Simulation summary

PBEsol run on As3 Ga1 In5 Sb3 (space group P3m1, trigonal) finished: polycrystalline shear modulus in the Voigt-Reuss-Hill approximation = 22.71 GPa, Hill Young's modulus E_H = 58.94 GPa, elastic tensor component C11 = 80.79 GPa, elastic tensor component C12 = 33.59 GPa, elastic tensor component C13 = 28.87 GPa, elastic tensor component C33 = 93.65 GPa
r2SCAN run on Al1 Pd1 Ti1 (space group P63/mmc, hexagonal), +2% biaxial strain in the (0001) plane finished: mean atomic volume = 15.5 Å³ per atom
PBEsol run on Mo4 Ti1 (space group R-3m, rhombohedral), on the lattice of CrMo4 (remark: without LO-TO splitting) finished: highest phonon wavenumber at q = 0 (without LO–TO splitting) = 304 1/cm
HSE06 run on Ge1 Pb1 Se8 Sn2 (space group P2/m, monoclinic), +1.5% shear strain between [100] and [010] finished: theoretical band gap = 0.00 eV
LDA run on Au2 Ga2 S3 Se1 (space group C2, monoclinic) finished: mean atomic volume = 20.7 Å³ per atom
AM05 run on Y2B2O4SeS (space group Cm) finished: formation energy = -2.59 eV atom⁻¹
r2SCAN run on VPt (space group P4/mmm), +2% biaxial strain in the (001) plane, other dimensions held finished: lowest zone-centre optic mode frequency (negative when imaginary) = 157.2 1/cm
HSE06+D3(BJ) run on S3 Se2 Te1 Zr3 (space group P3m1, trigonal) finished: theoretical band gap = 0.00 eV
HSE06 run on Al1 In1 Sc1 Y1 (space group P4mm, tetragonal) finished: DOS near E_F (about ±0.2 eV) = 0.363 states/eV per atom, average Fermi velocity = 4.746 10⁵ m/s, polycrystalline shear modulus in the Voigt-Reuss-Hill approximation = 31.95 GPa, Hill Young's modulus E_H = 82.92 GPa, elastic tensor component C11 = 82.69 GPa, elastic tensor component C12 = 60.21 GPa
TPSS run on Ta2CrIr (space group P4/mmm), at 4 GPa finished: DOS near E_F (about ±0.2 eV) = 0.673 states/eV per atom, average Fermi velocity = 3.880 10⁵ m/s
HSE06 run on CoBi2O6 (space group P-31m) finished: mean atomic volume = 12.7 Å³ per atom
r2SCAN+rVV10 run on Ni2ZnGe (space group P4/mmm) finished: formation energy = -0.21 eV atom⁻¹